With r2SCAN+rVV10, we obtain for a vdW heterobilayer (top layer SnSe$_{2}$, bottom layer HfSe$_{2}$, 0° twist, AbC BcA stacking) (stacking sequence read from the bottom up, capital letters denote anions, lattice-matched by strain) (remark: not checked against measurements) a stacking energy relative to AbC AbC of 13.97 meV per unit cell, an interlayer separation measured between the facing planes of atoms of 3.221 angstrom, an out-of-plane potential difference (top minus bottom, in vacuum) of -73.4 mV, an interlayer shear mode of rigid layers of 11.3 cm⁻¹, an out-of-plane rigid-layer mode frequency of 26.2 cm⁻¹ and a Δn$_{e}$ transferred from the lower to the upper layer of 2.19 ×10¹² cm⁻².